GW (G0W0 from PBE) run on ScInN2 in R-3m finished: theoretical energy gap = 2.6 eV
GGA-PBEsol run on L10 CoPd, spins alternating (001) planes finished: magnetic moment = 0.0 μB per atom [experiment: CoPd (Fm-3m): saturation moment per atom = 1.16 μB (extrapolated to 0 K and infinite field, magnetic induction)]